1. Rb$_{2}$MnBr$_{2}$Cl$_{2}$ in Immm, no. 71: r2SCAN+U+rVV10 shifted to the HSE06 gap refractive index at 589 nm (along a) 1.77, refractive index at 589 nm (along b) 1.74, refractive index at 589 nm (along c) 1.74
2. BiNi2SbO6 in R3: r2SCAN+U shifted to the HSE06 gap refractive index at 589 nm (across c) 2.30, refractive index at 589 nm (along c) 2.27
3. NdPSe4 in P-1: r2SCAN+rVV10 shifted to the HSE06 gap refractive index at 589 nm (at 14° from c) 2.63, refractive index at 589 nm (at 5° from b) 2.78, refractive index at 589 nm (at 19° from a) 2.85
4. Cu$_{2}$MgO$_{4}$ in Cmcm, no. 63: r2SCAN shifted to the HSE06 gap refractive index at 589 nm (along a) 5.76, refractive index at 589 nm (along b) 6.29, refractive index at 589 nm (along c) 4.47
5. Cr$_{2}$SeSBr$_{2}$ in Pmm2, no. 25: r2SCAN+rVV10 shifted to the HSE06 gap refractive index at 589 nm (along a) 3.01, refractive index at 589 nm (along b) 2.32, refractive index at 589 nm (along c) 2.73
6. BaAgTeF in P4/nmm: r2SCAN+rVV10 shifted to the HSE06 gap refractive index at 589 nm (across c) 2.69, refractive index at 589 nm (along c) 2.57
7. Sr$_{2}$MgBi$_{2}$ in Cmc2$_{1}$, no. 36: r2SCAN shifted to the HSE06 gap+SOC refractive index at 589 nm (along a) 4.15, refractive index at 589 nm (along b) 4.07, refractive index at 589 nm (along c) 4.16
8. BaSr$_{2}$PbCl$_{8}$ in Pmmm, no. 47: r2SCAN shifted to the HSE06 gap+SOC refractive index at 589 nm (along a) 1.86, refractive index at 589 nm (along b) 1.87, refractive index at 589 nm (along c) 1.86
9. CuGaI4 in I-4: r2SCAN+rVV10 shifted to the HSE06 gap refractive index at 589 nm (across c) 2.31, refractive index at 589 nm (along c) 2.37
10. RbAm(CO3)2 in C2/c: r2SCAN shifted to the HSE06 gap refractive index at 589 nm (at 19° from c) 1.61, refractive index at 589 nm (at 40° from a) 1.72, refractive index at 589 nm (along b) 1.72
11. BiSbTeO$_{6}$ in P$\bar{3}$1c, no. 163: r2SCAN shifted to the HSE06 gap refractive index at 589 nm (across c) 2.58, refractive index at 589 nm (along c) 2.57
12. LiCaYBr$_{6}$ in P$\bar{3}$1c, no. 163: r2SCAN+rVV10 shifted to the HSE06 gap refractive index at 589 nm (across c) 1.89, refractive index at 589 nm (along c) 1.88
13. Sr(AsF6)F in P-1: r2SCAN shifted to the HSE06 gap refractive index at 589 nm (at 37° from b) 1.43, refractive index at 589 nm (at 22° from a) 1.44, refractive index at 589 nm (at 54° from c) 1.45
14. Na3Ni(AsO4)(CO3) in P21/m: r2SCAN+U shifted to the HSE06 gap refractive index at 589 nm (along b) 1.62, refractive index at 589 nm (nearly perpendicular to the bc plane) 1.66, refractive index at 589 nm (at 5° from c) 1.70
15. BaLaIO6 in P312: r2SCAN shifted to the HSE06 gap refractive index at 589 nm (across c) 1.85, refractive index at 589 nm (along c) 1.76
16. InTa6Cl18 in R-3: r2SCAN shifted to the HSE06 gap refractive index at 589 nm (across c) 2.32, refractive index at 589 nm (along c) 2.31